First-principles data

Calculations on V3Ni7 (space group C2/m) with DFT-r2SCAN yield a density of 8.48 g/cm³, an energy above competing phases of 5 meV/atom, a cohesive energy of 4.88 eV/atom and a states at Fermi level of 0.58 per eV per atom.
With DFT-r2SCAN, we obtain for ordered Cd0.2Zn0.8Se (space group I-4m2) a density of 5.35 g/cm³, an energy above competing phases of 9 meV/atom and a cohesive energy of 2.78 eV/atom.
Calculations on Mn3Au11 (space group C2/m) with DFT-r2SCAN yield a density of 16.23 g/cm³, an energy above competing phases of 2 meV/atom, a cohesive energy of 3.56 eV/atom and a states at Fermi level of 0.29 per eV per atom.
Calculations on Ir3Te8 (space group R-3) with DFT-r2SCAN yield a density of 9.66 g/cm³, an energy above competing phases of 26 meV/atom, a cohesive energy of 3.88 eV/atom and a states at Fermi level of 0.30 per eV per atom.
Calculations on TlZnAsO4 (space group P21) with DFT-r2SCAN yield a density of 6.02 g/cm³, an energy above competing phases of -31 meV/atom and a cohesive energy of 3.97 eV/atom.
With DFT-r2SCAN, we obtain for rock salt GaN a density of 7.42 g/cm³, an energy above competing phases of 475 meV/atom and a cohesive energy of 3.99 eV/atom. Measurements on GaN (hexagonal, P63mc) find a density of 6.1 g/cm³ (293 K). Measurements on GaN (wurtzite, P63mc) find a cohesive energy of 4.48 eV per atom.
With r²SCAN+rVV10, we obtain for Ga4GeSb2Se (space group I-4) a density of 5.41 g/cm³, an energy above competing phases of 17 meV/atom and a cohesive energy of 3.32 eV/atom.
With r²SCAN+rVV10, we obtain for Tb5BiTe5 (space group C2/m) a density of 7.79 g/cm³, an energy above competing phases of 6 meV/atom and a states at Fermi level of 0.32 per eV per atom.
Calculations on AgZn2GaSe4 (space group I-42m) with r²SCAN+rVV10 yield a density of 5.53 g/cm³, an energy above competing phases of 9 meV/atom and a cohesive energy of 3.21 eV/atom.
With r²SCAN+U, we obtain for HfSnO4 (space group Cmmm) a density of 8.09 g/cm³ and an energy above competing phases of 26 meV/atom.
Calculations on YNiZn (space group P-62m) with DFT-r2SCAN yield a density of 6.69 g/cm³, an energy above competing phases of 12 meV/atom, a cohesive energy of 3.84 eV/atom and a states at Fermi level of 0.75 per eV per atom.
With DFT-r2SCAN, we obtain for Sr4Pd5Zn3 (space group P-6m2) a density of 6.26 g/cm³, an energy above competing phases of 58 meV/atom, a cohesive energy of 3.24 eV/atom and a states at Fermi level of 0.43 per eV per atom.
Calculations on Ti4CuGa3Ge2 (space group P2/m) with DFT-r2SCAN yield a density of 6.69 g/cm³, an energy above competing phases of 121 meV/atom, a cohesive energy of 4.33 eV/atom and a states at Fermi level of 0.52 per eV per atom.
Calculations on ordered Sr0.25Ca0.75SnO3 (space group Pm) with DFT-r2SCAN yield a density of 5.76 g/cm³, an energy above competing phases of 8 meV/atom and a cohesive energy of 5.25 eV/atom.
Calculations on Hf3ZrBN3 (space group Pm-3m) with DFT-r2SCAN yield a density of 11.53 g/cm³, an energy above competing phases of 8 meV/atom, a cohesive energy of 7.35 eV/atom and a states at Fermi level of 0.26 per eV per atom.
With optB86b-vdW, we obtain for PbTe2 (space group P-3m1) a density of 7.74 g/cm³, an energy above competing phases of 185 meV/atom and a states at Fermi level of 0.76 per eV per atom.
With DFT-r2SCAN, we obtain for CsCl-type CsBr (space group Pm-3m) a density of 4.35 g/cm³. As measured, it has a density of 4.4 g/cm³ (CsCl type).
Calculations on L12 NbAl3 with DFT-r2SCAN yield a density of 4.60 g/cm³, an energy above competing phases of 166 meV/atom, a cohesive energy of 4.62 eV/atom and a states at Fermi level of 0.50 per eV per atom. As measured, NbAl3 (I4/mmm) has a density of 4.57 g/cm³ (X-ray density).
With DFT-r2SCAN, we obtain for HfPdSi (space group Pnma) a density of 10.83 g/cm³, an energy above competing phases of -84 meV/atom, a cohesive energy of 6.05 eV/atom and a states at Fermi level of 0.06 per eV per atom.
Calculations on AgOCN (space group P21/m) with optB86b-vdW yield a density of 4.15 g/cm³ and an energy above competing phases of 265 meV/atom. In experiments on it, the density is 4 g/cm³ (293 K).
With DFT-r2SCAN, we obtain for Ag2HfF7 (space group C2/c) a density of 7.35 g/cm³, an energy above competing phases of 18 meV/atom and a cohesive energy of 4.50 eV/atom.
Calculations on MgSnAsP (space group I212121) with DFT-r2SCAN yield a density of 3.93 g/cm³, an energy above competing phases of 3 meV/atom and a cohesive energy of 3.22 eV/atom.
With DFT-r2SCAN, we obtain for RbLa2CuS4 (space group Cmcm) a density of 4.34 g/cm³, an energy above competing phases of -10 meV/atom and a cohesive energy of 4.99 eV/atom.
Calculations on ZnAl10O16 (space group R3m) with r²SCAN+rVV10 yield a density of 3.94 g/cm³, an energy above competing phases of 35 meV/atom and a cohesive energy of 6.36 eV/atom.
With DFT-r2SCAN, we obtain for DyRhSi (space group Pnma) a density of 9.10 g/cm³, an energy above competing phases of -9 meV/atom and a states at Fermi level of 0.43 per eV per atom.
With r²SCAN+rVV10, we obtain for TmAgTe2 (space group P-3m1) a density of 7.99 g/cm³ and an energy above competing phases of 5 meV/atom. In experiments on TmAgTe2 (trigonal, CuScS2 type, P3m1), the density is 7.93 g/cm³ (X-ray).
With DFT-r2SCAN, we obtain for CaNb4O8 (space group Cm) a density of 5.60 g/cm³, an energy above competing phases of -8 meV/atom, a cohesive energy of 6.76 eV/atom and a states at Fermi level of 0.23 per eV per atom.
Calculations on Sn2SiSe6 (space group C2/c) with r²SCAN+rVV10 yield a density of 4.64 g/cm³, an energy above competing phases of 81 meV/atom and a cohesive energy of 3.49 eV/atom.
Calculations on SrMgCl4 (space group I41/a) with r²SCAN+rVV10 yield a density of 2.74 g/cm³, an energy above competing phases of 32 meV/atom and a cohesive energy of 4.05 eV/atom.
Calculations on Si3As4 (space group P-43m) with r²SCAN+rVV10 yield a density of 4.27 g/cm³, an energy above competing phases of 53 meV/atom and a cohesive energy of 3.87 eV/atom.
Calculations on PrNHCl (space group Pnma) with rev-vdW-DF2 yield a density of 5.04 g/cm³ and an energy above competing phases of 23 meV/atom.
Calculations on CsAlF4 (space group P-62m) with DFT-r2SCAN yield a density of 4.07 g/cm³, an energy above competing phases of -15 meV/atom and a cohesive energy of 4.95 eV/atom.